* non-crystalline InGaZnO4, O atom (bonded to 4 Zn; 3.21 Å from the defect) at an O vacancy (charge +2; the missing O was bonded to 2 Ga and 1 Zn; nearest metals Ga at 1.6 Å, Zn at 1.9 Å, Zn at 2.5 Å, Ga at 2.8 Å and Zn at 3.1 Å): r²SCAN (remark: not checked against measurements; a learned potential made the glass; includes a lasting rearrangement of the glass; without the cell's charged background, about 0.2 eV higher per unit of positive charge; with the core hole its sign may differ) initial-state O 1s core-level shift (CLS) from the mean O binding energy in the defect-free film 0.30 eV, defect-induced initial-state shift in the O 1s binding energy of the same atom 0.16 eV